First-principles data

a rutile-based superlattice of TiO2 and SnO2 layered parallel to the (100) plane (2 and 1 cation planes in turn, stress-free, space group Pnn2) was studied in HSE06 on r2SCAN+rVV10 geometries (remark: not checked against measurements; the rutile cell can't hold a distortion that may lower it), where its computed E_gap equals 3.6 eV. wz-AlN with a cation-site B concentration of 8.33% ((0001)-oriented film at -2% epitaxial strain, biaxial, one Al44B4N48 special quasirandom structure, uniform switching through the hexagonal layered (h-BN-type) phase) was studied in HSE06 on r2SCAN+rVV10 geometries, where its computed E_gap (at the transition state) equals 5.2 eV.